Computed values

formula & functional & remark & result \\
\hline
GaN, doped with 10^15 cm⁻³ Zn, grown at 1150 °C with anion share 0.8 & r2SCAN & - & Fermi energy at 300 K 0.303 eV \\
GeO$_{2}$ doped to 10^15 cm⁻³ with aluminum, grown at 1300 °C in 10^0 bar of hydrogen with the anion chemical potential a fraction 1 of the way from the anion-poor to the anion-rich limit, and subsequently annealed at 1100 °C & r2SCAN & hydrogen from H2 or its compound with the anion, whichever gives it the lower chemical potential & Fermi energy at 300 K 0.275 eV; E$_{A}$ − E$_{V}$ 0.112 eV; log₁₀(solubility/cm⁻³) 20.85; chemical potential excess over saturation -2.85 eV \\
ZnO, doped with 10^15.5 cm⁻³ Li, grown at 1050 °C with anion share 1 & r2SCAN & - & Fermi energy at 300 K 0.258 eV; E$_{A}$ − E$_{V}$ 0.234 eV; log₁₀(solubility/cm⁻³) 20.90; chemical potential excess over saturation -2.06 eV \\
GaN, doped with 10^17.4 cm⁻³ Mg, grown at 1100 °C with anion share 1 and 10^0 bar of hydrogen, annealed at 1100 °C & r2SCAN & hydrogen from H2 or its compound with the anion, whichever gives it the lower chemical potential & Fermi energy at 300 K 0.196 eV; E$_{A}$ − E$_{V}$ 0.218 eV \\